First-principles data

| Compound | Symmetry | Method | Calculated E_g [eV] |
|---|---|---|---|
| MgCdSeS | P3m1 | HSE06 | 2.4 |
| MnGa7Al24N32 | Cm | r2SCANh | 1.4 |